* rock-salt BaO [Fm-3m]: DFT-LDA (remark: this method missed its lab check) calculated band gap 1.67 eV [measured: band gap = 4.0 eV (rocksalt)]